With PBEsol, we obtain for Ti$_4$MoWNi$_2$Si$_8$ (Cm, no. 8) an average bond length from Mo to its 6 closest atoms of 2.521 angstrom and an average bond length from W to its 6 closest atoms of 2.527 angstrom.

With MACE-MPA-0 (machine-learned potential), we obtain for Cd5S3Se2 (R3m) a cell volume per atom of 28 A^3/atom.

With PBE, we obtain for neutral F in an interstitial position in SnGeO$_4$ (Cmmm, no. 65) (24-atom simulation cell) a net spin magnetization integrated over the cell of 1 μ_B and a max. atomic spin moment m$_s$ of 0.429 μ_B.

With PBEsol, we obtain for the (11-20) surface of Hf5Zr (P-6m2) (4.7 Å film) a nearest-neighbor distance averaged over all atoms of 2.949 angstrom, a film thickness t from the outermost nuclear positions of 3.010 angstrom and a minimum nearest-neighbour distance of 2.925 angstrom.